Computed values

orthorhombic Zn2Au5Mg (Fmm2, No. 42) by r2SCAN => plasma energy ħω_p 7.42 eV, RMS Fermi velocity 11.1 ×10⁵ m/s, figure of merit ρ0λ 10.5 ×10⁻¹⁶ Ω m², lowest plasma frequency ωp 7.17 eV, ωp,max 7.86 eV, product of bulk resistivity and mean free path (ρ0λ) along the optimal axis 9.81 ×10⁻¹⁶ Ω m²
tetragonal CoHf4 (I4/m, No. 87) by r2SCAN => plasma energy ħω_p 3.33 eV, RMS Fermi velocity 2.92 ×10⁵ m/s, figure of merit ρ0λ 14.0 ×10⁻¹⁶ Ω m², lowest plasma frequency ωp 3.00 eV, ωp,max 3.91 eV, product of bulk resistivity and mean free path (ρ0λ) along the optimal axis 10.4 ×10⁻¹⁶ Ω m²